1. Pb2STe (P4/nmm), at 4.5 GPa: CHGNet 0.3.0 (machine-learned potential) volume 29 Å³ per atom
2. rhombohedral Al1 Ga1 In2 O6 (R3): HSE06@PBE calculated band gap 3.8 eV